DFT results

Within HSE, cubic Ca₆HfS₈ (Fm3̄m) (remark: with a line 88% as strong at 245 cm⁻¹) is found to have a frequency of the strongest infrared line in HSE06 of 210 cm⁻¹.
orthorhombic BaSrCeO₄ (Pmc2₁) was studied in HSE (remark: with a line 81% as strong at 317 cm⁻¹), where its frequency of the strongest infrared line in HSE06 equals 217 cm⁻¹.
Within HSE, orthorhombic RbPrCdSe₃ (Cmcm) (remark: with a line 87% as strong at 122 cm⁻¹) is found to have a frequency of the strongest infrared line in HSE06 of 115 cm⁻¹.
kagome-staircase Ni₃V₂O₈ was studied in HSE (remark: with a line 85% as strong at 661 cm⁻¹), where its frequency of the strongest infrared line in HSE06 equals 807 cm⁻¹.
orthorhombic AlSbTe (Pnma) was studied in HSE06+D3 (remark: relaxed again to a c axis 7% shorter than its try's, with a line 92% as strong at 349 cm⁻¹), where its frequency of the strongest infrared line in HSE06 equals 258 cm⁻¹.
triclinic Y₆BeI₁₂ (P1̄) was studied in HSE06+D3 (remark: relaxed again to a volume 10% smaller than its try's, with a line 94% as strong at 469 cm⁻¹), where its frequency of the strongest infrared line in HSE06 equals 497 cm⁻¹.
Within HSE, cubic Na₃CrF₆ (Ia3̄) is found to have a frequency of the strongest infrared line in HSE06 of 499 cm⁻¹, a strength of the strongest infrared line in HSE06 of 1088 km/mol per formula unit, a strength per volume of all the infrared lines in HSE06 of 14.68 km/mol per Å³, a share of the strongest infrared line in the strength of all, in HSE06 of 56 % and a highest vibration at Γ, without the longitudinal shift, in HSE06 of 533 cm⁻¹.
Within HSE, orthorhombic Ag₃SbSe₂S₂ (Pmn2₁) is found to have a frequency of the strongest infrared line in HSE06 of 342 cm⁻¹, a strength of the strongest infrared line in HSE06 of 349 km/mol per formula unit, a strength per volume of all the infrared lines in HSE06 of 5.53 km/mol per Å³, a share of the strongest infrared line in the strength of all, in HSE06 of 30 % and a highest vibration at Γ, without the longitudinal shift, in HSE06 of 349 cm⁻¹.
BeCl2 (Cmce) was studied in HSE06+D3 (remark: with a line 99% as strong at 137 cm⁻¹), where its frequency of the strongest infrared line in HSE06 equals 107 cm⁻¹.
Within HSE, monoclinic Ba₂NiTeO₆ (C2/m) (remark: with a line 89% as strong at 265 cm⁻¹) is found to have a frequency of the strongest infrared line in HSE06 of 634 cm⁻¹.
Within HSE, brookite (TiO₂) (remark: with a line 94% as strong at 243 cm⁻¹) is found to have a frequency of the strongest infrared line in HSE06 of 218 cm⁻¹.
monoclinic BaSrMg₂Zn₂P₄ (P2₁/m) was studied in HSE (remark: with a line 99% as strong at 165 cm⁻¹), where its frequency of the strongest infrared line in HSE06 equals 285 cm⁻¹.